First-principles data

Compound	Symmetry	Case	Method	Result
wurtzite AlN	P63mc	interstitial P, charge -1	r²SCAN	distance from P to N (the nearest N) 1.71 Å; stretching force constant between P and N (the nearest N) 23.9 eV/Å²; distance from P to Al (the nearest Al) 2.14 Å; stretching force constant between P and Al (the nearest Al) 16.9 eV/Å²; distance from P to Al (the 2nd nearest Al) 2.15 Å; stretching force constant between P and Al (the 2nd nearest Al) 15.8 eV/Å²
c-boron nitride	-	P substituting for B, net charge +2 e	GGA-PBEsol	distance from P to N (the 4 nearest N) 1.63 Å; stretching force constant between P and N (the 4 nearest N) 24.1 eV/Å²